Simulation summary

1. Ti2Co3Ag2 (R3m): EAM (force field) volume 14.8 Å³/atom
2. gamma-InSe (R3m), -2.4% biaxial strain in the (10-10) plane: HSE06+D3 volume 29.0 Å³/atom